DFT results

We ran vdW-DF3-opt2 on Ge1 Mg1 Se2 (P-3m1) and found that its mean electron mass is 0.15 m_e.
We ran DFT-LDA on Ca1 O6 Sc2 Sn1 (R3) and found that its mean electron mass is 0.58 m_e.
We ran DFT-LDA on K1 Li2 P1 (R3m) and found that its mean electron mass is 0.20 m_e.
We ran r²SCAN+D4 on As1 P6 Sb1 (R3) and found that its mean electron mass is 0.74 m_e.
When Li2 Sc1 Se4 Y1 (P2/m) is calculated with r²SCAN+D3(BJ)-ATM (remark: doubtful), the mean electron mass is 0.53 m_e.
When Hg2 S3 Se1 Zn2 (R3m) is calculated with HLE16, the mean electron mass is 0.18 m_e.
When Ca6 S2 Se3 (C2/m) is calculated with r2SCAN meta-GGA (remark: doubtful), the mean electron mass is 0.60 m_e.
We ran AM05 on ScSeF (P63/mmc) and found that its mean electron mass is 0.34 m_e.
When F6 K1 Ta1 (Fm-3m) is calculated with EV93 (remark: doubtful), the mean electron mass is 7.19 m_e.
When Au2 Cs3 P2 Rb1 (Pm) is calculated with PBEsol+D3(BJ), the mean electron mass is 0.26 m_e.
When Ag2 Ba1 S2 Se1 Si1 Te1 (Cm) is calculated with GGA-PBEsol, the mean electron mass is 0.17 m_e.
We ran GGA-PBEsol on Pt4 Si1 Sn3 Ti4 (Amm2) (remark: doubtful) and found that its mean electron mass is 0.62 m_e.
We ran r2SCAN meta-GGA on Al4 N3 P1 (Cm) and found that its mean electron mass is 0.28 m_e.
When LiZnAsO4 (I-4) is calculated with r²SCAN+rVV10, the mean electron mass is 0.45 m_e.
We ran r2SCAN meta-GGA on Ba2GaNbO6 (Fm-3m) (remark: doubtful) and found that its mean electron mass is 1.72 m_e.
When Al1 Bi1 Mg2 O6 (R3) is calculated with AM05, the mean electron mass is 0.40 m_e.
We ran HSE06 hybrid DFT on As1 Cs2 Rb1 (Fm-3m) and found that its mean electron mass is 0.17 m_e.
When Ca1 S1 Se1 Zn1 (Pmm2) is calculated with DFT-LDA, the mean electron mass is 0.22 m_e.
When In3AlSbAs3 (Pmm2) is calculated with HSE06 hybrid DFT, the mean electron mass is 0.05 m_e.
We ran r2SCAN meta-GGA on Ba1 Bi1 O6 Sr1 V1 (R3) (remark: doubtful) and found that its mean electron mass is 4.15 m_e.
We ran r²SCAN+D3(BJ) on Au2In2Se3S (Pm) and found that its mean electron mass is 0.33 m_e.
When Rb4 S1 Se1 (R-3m) is calculated with r2SCAN meta-GGA, the mean electron mass is 0.34 m_e.
We ran r²SCAN+rVV10 on S3 Se3 Sn2 Zr1 (P3m1) and found that its mean electron mass is 0.48 m_e.
When Li1 P1 Sn1 (P3m1) is calculated with DFT-LDA (remark: doubtful: the gap is so narrow that the bands may be inverted), the mean electron mass is 0.37 m_e.